{"compound": "ZnCdMg4O6", "space_group": "P-3m1", "method": "LDA", "conduction-band effective mass [m_e]": 0.35}
{"compound": "BiNaO2", "space_group": "R-3m", "method": "LDA", "conduction-band effective mass [m_e]": 0.34}
{"compound": "alpha-magnesium orthosilicate", "system": "+0.75% uniaxial strain along [100]", "method": "r2SCAN", "conduction-band effective mass [m_e]": 0.42}
{"compound": "SnGe3O7", "space_group": "C2", "method": "vdW-DF-cx", "conduction-band effective mass [m_e]": 1.16}
{"compound": "GeSi4C5", "space_group": "I-4m2", "method": "PBE", "remark": "doubtful", "conduction-band effective mass [m_e]": 0.30}
{"compound": "chromium(III) oxychloride (CrOCl)", "system": "2D slab", "method": "r2SCAN", "conduction-band effective mass [m_e]": 1.22}
{"compound": "Ti3PbBa2O9", "space_group": "P-3m1", "method": "r2SCAN", "conduction-band effective mass [m_e]": 0.66}
{"compound": "TiHfSr2O6", "space_group": "P4/mmm", "system": "at 8 GPa", "method": "PBE", "conduction-band effective mass [m_e]": 0.63}